We ran r2SCAN+rVV10 on a surface Si atom (bonded to 4 O and H; 1.5 Å below the adsorbate-free surface's top heavy atom) beside intact adsorbed SiHMe3 on dried amorphous SiO2, with strained, exposed Si and 1.4 free OH per nm² (coverage 0.69 per nm²) (remark: one small patch, and a learned potential made the glass; the surface is metastable, as it has a lower form; at best metastable, as a reacted form is lower) and found that its shortest Si–O bond length is 1.68 Å, its longest Si–O bond length is 1.72 Å and its d_Si-H is 1.70 Å.